DFT results

Task: estimate the r²SCAN+rVV10 result for the ligand transfer F* + Zn(C2H5)2 → C2H5* + ZnF(C2H5), which hands C2H5 to the added Zr atom (originally bonded to 6 F) on β-ZrF4(100) carrying one extra ZrF4 formula unit (1.54 nm² supercell) (remark: the product has a lower form).
Answer: ZPE correction to the reaction energy (separated reactants → separated products) -0.01 eV

Q: What does DFT-r2SCAN give for CdTe (space group F-43m, cubic) ((100) equi-biaxial tensile straining with free Poisson relaxation perpendicular to the plane)?
A: The separation of the cadmium–tellurium neighbours most extended by the load when biaxially strained by 0% is 2.838 Å, the separation of the cadmium–tellurium neighbours most extended by the load when biaxially strained by 0.8% is 2.843 Å, the separation of the cadmium–tellurium neighbours most extended by the load when biaxially strained by 2% is 2.851 Å, the separation of the cadmium–tellurium neighbours most extended by the load when biaxially strained by 4% is 2.863 Å, the separation of the cadmium–tellurium neighbours most extended by the load when biaxially strained by 6% is 2.876 Å and the separation of the cadmium–tellurium neighbours most extended by the load when biaxially strained by 8% is 2.890 Å.

Q: What does DFT-PBEsol give for Pr-substituted m-phase Hf0.5Zr0.5O2 (P21/c) with a Pr cation fraction of 6.25% and a compensating O-vacancy fraction of 1.56% (relaxed lattice parameters and positions (zero stress), one Hf15Zr15Pr2O63 SQS, no configurational averaging) (remark: not checked against measurements)?
A: The shortest edge length of the pseudo-cubic unit cell is 5.148 Å, the length of the middle pseudocubic axis is 5.221 Å and the largest of the three pseudocubic cell lengths is 5.312 Å.

Q: What does r²SCAN+rVV10 with HSE06 band edges give for a Co-on-Mg substitution (Co_Mg) in ordered Mg0.5Zn0.5Se (space group P-4m2, tetragonal) (alloy with ordered site occupancies) (remark: less sure for a partly filled d or f shell; the host's gap may be too narrow; this method missed its lab check)?
A: The ε(1+/0) − Ev is 0.27 eV, the Ec − ε(1+/0) is 2.67 eV, the ε(0/1-) − Ev is 2.68 eV and the Ec − ε(0/1-) is 0.26 eV.

Q: What does DFT-r2SCAN give for an ordered alloy with La on 1 of 16 Cu sites in Cu (space group Fm-3m) (neutral Cu15La cell of symmetry Im-3m, in tension along [110], other stresses relaxed)?
A: The bond length d of the most stretched Cu–Cu pair at a tensile strain of 0% is 2.790 Å, the bond length d of the most stretched Cu–Cu pair at a tensile strain of 1% is 2.833 Å, the bond length d of the most stretched Cu–Cu pair at a tensile strain of 2.5% is 2.895 Å, the bond length d of the most stretched Cu–Cu pair at a tensile strain of 3.8% is 2.947 Å, the bond length d of the most stretched Cu–Cu pair at a tensile strain of 4.4% is 2.973 Å and the bond length d of the most stretched Cu–Cu pair at a tensile strain of 5% is 3.000 Å.

Q: What does r²SCAN+rVV10 + SOC give for complex of Te_Se and an adjacent in-plane V_Se in a free-standing 2H-phase WSe2 monolayer (remark: such values missed their lab check)?
A: The ε(0/1-) − Ev is 1.26 eV, the Ec − ε(0/1-) is 0.15 eV and the charge-state transition energy E(0/-1) on the absolute vacuum scale is -3.83 eV.

Task: estimate the LAK on r²SCAN geometries result for a Ga atom (bonded to 5 O; 2.39 Å from the defect) at interstitial H (charge +1; as a hydroxyl; nearest metals Zn at 2.4 Å, Ga at 2.4 Å, Zn at 2.6 Å, In at 2.7 Å and Ga at 2.8 Å) in amorphous 1:1:4 indium-gallium-zinc oxide (remark: such values missed their lab check; a learned potential made the glass; includes a lasting rearrangement of the glass).
Answer: ⁷¹Ga quadrupolar coupling constant C_Q 9.0 MHz

Task: estimate the DD-PBE0 on HSE06 geometries result for the Te-Al pair (Te_Si–Al_Si) in c-Si (charge 0, spin 1/2, about C3v symmetry, nucleus: Te with 3 Si at 2.62 Å and 1 Al at 2.69 Å, part of the defect, 2.62 Å from the atom with the most spin) (remark: the cell is far too small for this state; the isotropic part lacks core polarization).
Answer: isotropic ¹²⁵Te hyperfine coupling a -2224 MHz and anisotropic ¹²⁵Te hyperfine constant b (A∥ = a + 2b) -27.1 MHz

Q: What does spin-polarized r²SCAN+rVV10 on geometries relaxed without spin give for a RuAl(110)/Pca2_1-Hf0.5Zr0.5O2(001)/RuAl(110) heterostructure under short-circuit boundary conditions (8 cation planes thick, ordered alloy, CsCl-type RuAl strained to fit the film, abrupt single-domain model, polarization counted from cubic fluorite, with 1/2 N added for each outermost cation at its top interface) (remark: not checked against measurements)?
A: The areal energy difference ΔE/A (polarised up minus polarised down) is -0.25 J m-2.

Task: estimate the rev-vdW-DF2 result for an ordered monolayer of the alkyne C12H5F17 (R-C≡CH → RCC* + ½ H2, R = 1H,1H,2H,2H-perfluorodecyl) on pristine (110) facet of Ta (areal density 2.61 nm⁻², 1-molecule supercell) (remark: this kind of calculation missed its lab check; such changes were mostly too negative).
Answer: Φ_coated − Φ_uncoated -0.08 eV

Q: What does LAK on r²SCAN geometries give for a Zn atom (bonded to 4 O; 3.67 Å from the defect) at an O vacancy holding one H (charge -1; as H on metal; the missing O was bonded to 2 In and 2 Zn; nearest metals Zn at 1.8 Å, Zn at 2.0 Å, In at 2.3 Å, In at 2.7 Å and Zn at 3.4 Å) in amorphous indium zinc oxide with an atomic In:Zn ratio of 1:5 (remark: such values missed their lab check; a learned potential made the glass; it may ionize in a larger cell; metals trap two of the electrons, and in HSE06 such forms are almost never as stable as charge +1)?
A: The ⁶⁷Zn NQCC (C_Q) is -11.4 MHz.

Task: estimate the r²SCAN+rVV10 result for the reaction Si-O + H2S → Si-SH + H-O of one molecule with one Si-O bond in organosilicate glass (SiCOH) with one methyl group to three Si (modelled as Si30C10O55H30) (at one 1.63 Å bond picked for a low transition state, with the attacked Si bonded to 4 O, and the leaving O to 2 Si at an angle of 126° to the bond) (remark: this method missed its lab check on reaction energies; the glass is a bond-switching model).
Answer: energy change on reaction, starting from the free gas and the gas-free glass (negative when favoured) 0.56 eV